Formula  Symmetry  System  Theory  Remark  Result
beta-CuCNS  P63mc  -1.5% uniaxial strain along [11-20]  HSE  -  average lateral strain 0.485 %
TaW3Se7Te  P3m1  -  rev-vdW-DF2  -  formation energy from the elements -0.50 eV/atom
AgBC4PN3  R3m  -  r2SCAN+D3(BJ)  doubtful  hole effective mass m_h* harmonically averaged over directions 2.267 m_0
Hg2Zn3S5  R3m  -  HSE  -  calculated minimum direct energy gap 1.613 eV